Calculated properties

| Crystal | Symmetry | Functional | Average electron effective mass [m_e] |
|---|---|---|---|
| rhombohedral La2PbSnO6 | #148 | DFT-PBEsol | 0.96 |